First-principles data

SnGeSi2O8 [Pmmm, no. 47]
functional: rigid-ion Morse (force field)
Debye temperature from elastic constants: 775.1 K

MgCdZn2S4 [P3m1, no. 156]
functional: PBEsol
Debye temperature from elastic constants: 293.1 K

GeHfN2O [Cm, no. 8]
functional: SevenNet-l3i5 (machine-learned potential)
Debye temperature from elastic constants: 353.7 K

In2Ga2As2SbP [Pm]
functional: PBEsol
remark: doubtful
Debye temperature from elastic constants: 272.6 K

InGa2Al2As5 [R3m]
functional: PET-OMAD-S (machine-learned potential)
Debye temperature from elastic constants: 301.9 K

SnPb3CGe3 [Amm2]
functional: MACE-MPA-0 (machine-learned potential)
Debye temperature from elastic constants: 169.5 K

BaSrZrTiO6 [I-4]
functional: MACE-MPA-0+D3(BJ) (machine-learned potential)
Debye temperature from elastic constants: 526.9 K

CuAu-ordered InGaP2 [P-4m2, no. 115]
functional: PET-OMat-S (machine-learned potential)
Debye temperature from elastic constants: 339.2 K

Hf3AlC [Cmcm]
functional: PET-OMAD-S (machine-learned potential)
Debye temperature from elastic constants: 343.1 K

CdMnO2 [Cm, no. 8]
functional: PET-OMat-S (machine-learned potential)
Debye temperature from elastic constants: 277.7 K

CdGeSn4S3Se3 [P2/m]
functional: PET-OMat-S (machine-learned potential)
Debye temperature from elastic constants: 232.8 K

Co3NiAl4 [Im-3m, no. 229]
functional: PET-OMat-S (machine-learned potential)
Debye temperature from elastic constants: 527.6 K

AgSbS3 [C2/m, no. 12]
functional: PET-MAD-S 1.6 (machine-learned potential)
Debye temperature from elastic constants: 150.4 K

beta-tin(IV) nitride
functional: PET-MAD-S 1.6+D3(BJ) (machine-learned potential)
Debye temperature from elastic constants: 297.9 K

CsSrBr2Cl [Pm]
functional: PET-MAD-S 1.6 (machine-learned potential)
Debye temperature from elastic constants: 152.5 K

Bi2SeSI2 [Pmc21, no. 26]
functional: PET-MAD-S 1.6 (machine-learned potential)
Debye temperature from elastic constants: 101.6 K